DFT results

Task: estimate the r2SCAN+U result for KGeWO5 (C2/c).
Answer: ΔEf -2.08 eV atom⁻¹

Q: What does r2SCAN meta-GGA give for ZnScAlS4 (Imma)?
A: The valence-band separation Ev1 − Ev2 is 0.07 eV.

Task: estimate the r2SCAN + spin-orbit coupling result for Pb2CdMgRb4 (C2/m).
Answer: spin splitting of the valence band 0.00 meV, valence-band linear Rashba/Dresselhaus spin-splitting coefficient 0.00 eV Å, conduction-electron spin splitting 0.00 meV and coefficient α of the linear-in-k spin splitting in the conduction band 0.00 eV Å

Q: What does r2SCAN meta-GGA give for Ir2Te3 (Pbcn)?
A: The DOS at EF with SOC is 0.10 per eV per atom.

Task: estimate the r2SCAN meta-GGA result for Zn2Ir7La3 (R-3m).
Answer: maximum ρλ over the transport axes 43.5 ×10⁻¹⁶ Ω m²

Q: What does r2SCAN meta-GGA give for Co6DyGe6 (P6/mmm)?
A: The bare intraband plasma frequency ħω_p is 2.16 eV, the position of the lowest plasmon resonance is 19.13 eV, the solar absorptance of an opaque sample is 47 %, the visible light transmittance of a 10 nm film is 26 % and the mean ε2 over 800–2500 nm (interband only, no Drude term) is 43.

Q: What does r2SCAN meta-GGA give for Gd4GaSbS9 (Aea2)?
A: The Sb 5s PDOS per atom integrated over occupied states is 1.8, the DOS-weighted average of E − E_VBM over occupied Sb 5s states is -7.97 eV, the Sb 5p PDOS per atom integrated over occupied states is 2.4, the S 3p PDOS per atom integrated over occupied states is 4.7 and the DOS-weighted average of E − E_VBM over occupied S 3p states is -1.96 eV.

Q: What does r2SCAN shifted to the HSE06 gap give for KNO3 phase IV (Pnma)?
A: The energy at which direct absorption first reaches 1 per micrometre is 5.61 eV, the computed optical absorption onset relative to Eg is 0.14 eV, the energy at which direct absorption first reaches 10 per micrometre is 6.79 eV, the α_dir(589 nm) is 0.00 per μm and the η_max of an ideal 0.5 μm thick solar cell (direct transitions only) is 0.0 %.

Task: estimate the r2SCAN+rVV10 result for FrAs4O6I (P6/mmm).
Answer: avg. Bader charge (Fr) 0.93 e, avg. Bader charge (As) 1.73 e, avg. Bader charge (O) -1.21 e and avg. Bader charge (I) -0.60 e

Q: What does r2SCAN meta-GGA give for Zn4Pt4La3 (Immm)?
A: The maximum ρλ over the transport axes is 28.3 ×10⁻¹⁶ Ω m².

Q: What does r2SCAN+rVV10 give for CuHgSI (Pna21)?
A: The avg. Bader charge (Cu) is 0.48 e, the avg. Bader charge (Hg) is 0.52 e, the avg. Bader charge (S) is -0.57 e and the avg. Bader charge (I) is -0.43 e.

Q: What does r2SCAN meta-GGA give for Zn3MgBa3 (Cmcm)?
A: The volume magnetization μ0M is 0.018 T and the spin polarisation at the Fermi level is 2 %.

Q: What does r2SCAN meta-GGA give for Rh4Mg3Ge (I4/mmm)?
A: The real part ε1 of the complex permittivity for 633 nm light is -1.7 and the ε2 at 633 nm is 18.

Q: What does r2SCAN meta-GGA give for Ni2Hf6N (C2/m)?
A: The Vzz at the Ni nucleus is 5.88 ×10²¹ V/m², the ηQ(Ni) is 0.69, the magnitude of the Ni quadrupole coupling constant is 23.0 MHz, the highest Ni NQR frequency is 12.4 MHz, the Vzz at the N nucleus is -0.45 ×10²¹ V/m² and the ηQ(N) is 0.23.

Task: estimate the r2SCAN meta-GGA result for Sn2In3Mg3 (Pmmm).
Answer: colour parameter L* 94, CIELAB red-green coordinate a* -1, colour coordinate b* 2 and C* 2

Task: estimate the r2SCAN meta-GGA result for CuNiBa2P2 (P-6m2).
Answer: imaginary part of the dielectric constant due to interband transitions at 0.5 eV 17, imaginary part of the dielectric constant due to interband transitions at 0.75 eV 29, imaginary part of the dielectric constant due to interband transitions at 1 eV 4.7, imaginary part of the dielectric constant due to interband transitions at 1.25 eV 5.4, imaginary part of the dielectric constant due to interband transitions at 1.5 eV 8.2 and imaginary part of the dielectric constant due to interband transitions at 2 eV 8.1

Q: What does r2SCAN meta-GGA give for ScTl3K4O8 (R-3m)?
A: The Sc 3d PDOS per atom integrated over occupied states is 1.1, the DOS-weighted average of E − E_VBM over occupied Sc 3d states is -2.11 eV, the O 2p PDOS per atom integrated over occupied states is 5.0 and the DOS-weighted average of E − E_VBM over occupied O 2p states is -1.56 eV.

Q: What does r2SCAN+rVV10 give for In2CaSb (I-4m2)?
A: The colour parameter L* is 87, the CIELAB red-green coordinate a* is 0.00, the colour coordinate b* is 2 and the C* is 2.

Task: estimate the r2SCAN meta-GGA result for ordered Ag3In0.2Ga0.8 (P4/mmm).
Answer: Ag 4d PDOS per atom integrated over occupied states 9.8, occupied Ag 4d band center relative to the Fermi level -5.10 eV, In 5s PDOS per atom integrated over occupied states 1.4, occupied In 5s band center relative to the Fermi level -6.03 eV, In 5p PDOS per atom integrated over occupied states 2.5 and occupied In 5p band center relative to the Fermi level -3.43 eV

Task: estimate the r2SCAN meta-GGA result for PbPd2Gd2 (P4/mbm).
Answer: bulk modulus B 88 GPa

Task: estimate the r2SCAN+U result for orthorhombic chromium vanadate (Cmcm).
Answer: average Bader volume of Cr 7.7 Å^3, average Bader volume of V 7.6 Å^3 and average Bader volume of O 13.5 Å^3

Q: What does r2SCAN meta-GGA give for Bi2GeO5 (Cm)?
A: The elastic stiffness constant C11 is 91.7 GPa, the elastic stiffness constant C12 is 48.5 GPa, the elastic stiffness constant C13 is 39.0 GPa, the elastic stiffness constant C22 is 109 GPa, the elastic stiffness constant C23 is 36.0 GPa and the elastic stiffness constant C33 is 57.9 GPa.

Task: estimate the r2SCAN + spin-orbit coupling result for C10H10N2O2 (P21/c).
Answer: r²SCAN energy gap with spin-orbit interaction 1.96 eV

Q: What does r2SCAN meta-GGA give for Zn2PdHf3 (P4mm)?
A: The avg. Bader charge (Hf) is 1.01 e, the avg. Bader charge (Pd) is -1.19 e and the avg. Bader charge (Zn) is -0.77 e.

Q: What does r2SCAN meta-GGA give for AuCo2S4 (Fd-3m)?
A: The bare intraband plasma frequency ħω_p is 2.78 eV, the position of the lowest plasmon resonance is 0.85 eV, the photon-energy span of the clear window above the plasmon is 0.00 eV, the solar absorptance of an opaque sample is 55 %, the visible light transmittance of a 10 nm film is 27 % and the mean ε2 over 800–2500 nm (interband only, no Drude term) is 11.

Q: What does r2SCAN meta-GGA give for AlGa2Ta (I4/mmm)?
A: The mean atomic volume is 15.5 Å^3/atom.

Q: What does r2SCAN meta-GGA give for polonium tetrafluoride (PoF4) (I41/amd)?
A: The electron effective mass mn* (density of states) is 3.5 m_0, the effective density of states in the conduction band at 300 K is 1.7e+20 cm⁻³, the spacing of the two lowest CBs is 1.08 eV, the mh* is 3.0 m_0, the hole density-of-states effective mass is 7.2 m_0 and the hole effective density of states (Nv) at 300 K is 4.9e+20 cm⁻³.

Q: What does r2SCAN meta-GGA give for Bi2DyO4Br (P4/mmm)?
A: The electron effective mass mn* (density of states) is 0.28 m_0, the effective density of states in the conduction band at 300 K is 3.7e+18 cm⁻³, the spacing of the two lowest CBs is 2.05 eV, the mh* is 0.99 m_0, the hole density-of-states effective mass is 1.9 m_0 and the hole effective density of states (Nv) at 300 K is 6.6e+19 cm⁻³.

Q: What does r2SCAN+rVV10 give for C26H22N4O2 (P-1)?
A: The average Bader volume of C is 10.4 Å^3, the average Bader volume of H is 5.6 Å^3, the average Bader volume of O is 17.1 Å^3 and the average Bader volume of N is 16.1 Å^3.

Q: What does r2SCAN meta-GGA give for Ti3FeCo2 (P4/mmm)?
A: The density of states at the Fermi level is 0.48 per eV per atom.

Task: estimate the r2SCAN meta-GGA result for VCdO3Cl (Pnma).
Answer: elastic shear modulus 23.8 GPa, elastic modulus 61.2 GPa, Poisson's ratio 0.29, crystallographic density Dx 4.14 g/cc, bulk modulus 40.0 GPa and universal anisotropic index 1.7

Q: What does HSE06 hybrid DFT give for C24H26Co (P-1)?
A: The computed VBM–CBM gap is 2.61 eV.